At the r²SCAN+U level, Sm2CoAlO6 (P21/c) shows a volume of 10.5 Å³ per atom. According to r²SCAN, YInO3 (Pnma) has a net magnetic moment of 0.00 μB per atom. At the r²SCAN level, YAlSi (I4_1md, no. 109) shows a formation energy of -0.67 eV per atom. According to HSE, Ag2S (Cmcm) has a calculated band gap of 1.88 eV. Measurements on Ag2S (α, monoclinic) find a band gap of 1.0 eV (298 K, approximate value).